First-principles data

HISS predicts that M-type LuTaO4 (C2/c) (-1.5% uniaxial strain along [001]) has a calculated minimum vertical band gap of 6.708 eV.
PBEsol predicts that CsKH2O2 (P1) has a relative permittivity ε_r (electronic contribution, averaged over directions) of 2.806 and an isotropically averaged refractive index n(λ → ∞) of 1.675.
GLLB-SC predicts that YGaF6 (Fm-3m) (-2% biaxial strain in the (001) plane) has a calculated minimum vertical band gap of 12.32 eV.
r2SCAN gives Cs2PdTe2 (#71) a heat of formation of -1.0 eV atom⁻¹.
AM05 gives PdPtSb2 (#164) a heat of formation of -0.5 eV atom⁻¹.
PBEsol predicts that PoGa2S4 (#87) (+1.2% biaxial strain in the (001) plane) (remark: without LO-TO splitting) has a maximum zone-center phonon frequency (no LO-TO splitting) of 392 1/cm.
SevenNet-l3i5 (machine-learned potential) predicts that Rb2NaLiTe2 (#115) has a B_0 of 15 GPa.
r2SCAN predicts that Sc2HfN2 (#166) has a heat of formation of -1.7 eV atom⁻¹.
WC predicts that Zr4FeCo (#97) has a density of states N(E) averaged over approximately E_F ± 0.4 eV of 1.080 states/eV per atom.
PBEsol predicts that Cs2PbBr2At2 (I4/mmm) (at 1.5 GPa) (remark: without LO-TO splitting) has a maximum zone-center phonon frequency (no LO-TO splitting) of 136 1/cm.
PBEsol gives CdSnSiO5 (#15) (-2.4% uniaxial strain along [001], other dimensions held) a wavenumber of the lowest-lying optical phonon at the Brillouin zone centre (negative if imaginary) of 13.15 1/cm, a relative permittivity ε_r (electronic contribution, averaged over directions) of 3.845 and an isotropically averaged refractive index n(λ → ∞) of 1.961.
r2SCAN gives KNaMg2Ge4O10F2 (#12) (on the lattice of KNaMg2Si4O10F2) (remark: without LO-TO splitting) a maximum zone-center phonon frequency (no LO-TO splitting) of 943 1/cm.